Simulation summary

When AlIn2Ga9N12 [P31m] is calculated with SCAN (remark: doubtful: it includes the strain energy of another functional's geometry), the alloy formation enthalpy from the P3m1 parent compounds InGa3N4 and AlGa3N4 is -10.78 meV atom⁻¹.